First-principles data

When the CHCHCCO/Rh(100) adsorption system is calculated with rev-vdW-DF2, the shortest bond from adsorbate C to surface Rh is 1.99 Å, the C-H bond length within the adsorbate is 1.10 Å, the longest C-C bond length within the adsorbate is 1.47 Å and the C-O bond length within the adsorbate is 1.22 Å.